Calculated properties

* defect chalcopyrite Ga2CoS4: r2SCAN+rVV10 site magnetic moment (max.) 2.33 μB, net magnetization 0.00 T, ferromagnetic stabilization energy relative to the lowest competing magnetic order -10 meV per magnetic atom
* monoclinic Nb8Co8CaSr15O48 (Cm), (21-1) facet, no spin: r2SCAN+U surface energy per unit area 1.80 J/m²
* orthorhombic Ca3AsN: HSE calculated E_g (direct) 1.68 eV, calculated band gap including spin-orbit coupling 1.64 eV
* trigonal SbTe2 (P-3m1): r2SCAN+D4 calculated band gap 0.00 eV
* tetragonal In2SiTe4 (I-4): HSE calculated band gap 0.62 eV
* rhombohedral Pb31SbSe32 (R3m): r2SCAN+rVV10 ρ 8.13 g cm⁻³, E_compound − E_competing phases 13 meV per atom, cohesive energy per atom 3.52 eV/atom, DOS at the Fermi level 0.11 per eV per atom
* CaCu4P2 (P42/mnm), interstitial N: r²SCAN binding energy of an extra nitrogen atom to the host lattice -1.65 eV, change in cell volume induced by one extra nitrogen atom 12.2 Å3, M_tot(host cell + one N atom) − M_tot(host cell) 0.00 μB
* ErBiCl6 (C2), (001) surface: r2SCAN+rVV10 (remark: 4f levels left out) E_vac − E_VBM 8.01 eV
* monoclinic Ba4MgC4N8F2 (P21/c): HSE calculated band gap 5.00 eV
* Nb2B (I4/mcm): r2SCAN+rVV10 volume per atom 13.7 A^3/atom
* InOBr (Pmmn): HSE calculated E_g (direct) 3.51 eV
* Ni6Si2B (P-62m): r²SCAN net magnetization 0.00 μ_B/atom
* cubic Sc6Ru7Al16 intermetallic (Fm-3m): GGA-PBEsol G-modulus 73 GPa, Young's modulus (Y) 187 GPa
* tetragonal Al2CaSiN4 (I-42m): a calculation of effective masses (r2SCAN on HSE06's structure, without spin-orbit coupling) energy separation to the next band at the valence band maximum 0.52 eV
* Ca6Al2O (C2/m): r2SCAN+rVV10 (remark: the magnetic order is undecided) net magnetization 0.11 μ_B/atom
* orthorhombic hafnium zirconium arsenide (HfZrAs) (Pnnm): r²SCAN ρ 9.56 g cm⁻³, E_compound − E_competing phases -14 meV per atom, cohesive energy per atom 6.00 eV/atom, DOS at the Fermi level 0.53 per eV per atom
* rhombohedral hafnium zirconium carbide (Hf3ZrC2) (R-3m), oxygen at an interstitial site (O_i): r²SCAN binding energy of an extra oxygen atom to the host lattice 6.23 eV, change in cell volume induced by one extra oxygen atom -2.1 Å3, M_tot(host cell + one O atom) − M_tot(host cell) 0.00 μB
* monoclinic Nb2O2F3 (C2/c), (100) facet, slab: large: r²SCAN DFT-r2SCAN adsorption energy of atomic hydrogen 0.39 eV
* cubic manganese tin telluride (MnSn15Te16) (Im-3m): r2SCAN+rVV10 volume per atom 31.2 A^3/atom
* Ti4GeSi3 (P21/m), (011) surface: r²SCAN surface energy per unit area 1.88 J/m²
* orthorhombic Zr4BN3 (Cmcm), (101) facet: r²SCAN surface energy per unit area 1.74 J/m²
* trigonal hafnium niobium aluminum carbide (HfNb3Al2C2) (P3m1): r²SCAN B_0 175 GPa
* Cu2HgO4 (I41/a): r2SCAN+U G-modulus 43 GPa, Young's modulus (Y) 118 GPa
* cassiterite (SnO2): r²SCAN net magnetization 0.00 μ_B/atom
* monoclinic Cd2Ge2SbP3 (C2), compare: mixture: RPBE against the same mixture relaxed again RPBE formation energy with respect to the mixture of competing phases 35 meV per atom
* rhombohedral Pb4GeTeS4 (R-3m): HSE calculated E_g (direct) 0.57 eV, calculated band gap including spin-orbit coupling 0.21 eV
* monoclinic Sr3MgCd3 intermetallic (C2/m): r2SCAN+rVV10 ρ 4.48 g cm⁻³, E_compound − E_competing phases 26 meV per atom, cohesive energy per atom 1.93 eV/atom, DOS at the Fermi level 0.81 per eV per atom
* chalcopyrite MgGeP2: HSE E_f -0.39 eV/atom
* tetragonal Pu5Ru2Pt intermetallic (I4/mcm): r²SCAN net magnetization 0.00 μ_B/atom
* rhombohedral potassium copper arsenide (K3Cu3As2) (R-3m): HSE calculated E_g (direct) 2.03 eV, calculated band gap including spin-orbit coupling 2.02 eV, ρ 3.75 g cm⁻³, E_compound − E_competing phases -45 meV per atom
* monoclinic Mn4Sr8Ge7SiO4S24 (Cm): r²SCAN ρ 3.37 g cm⁻³, E_compound − E_competing phases 17 meV per atom, cohesive energy per atom 4.45 eV/atom
* tetragonal Ga2GeTe (I-42d), start: r²SCAN: G0W0 from r2SCAN G0W0-corrected r2SCAN minimum direct band gap 1.18 eV, lowest direct bandgap relative to the fundamental bandgap (one-shot GW from r2SCAN) 0.00 eV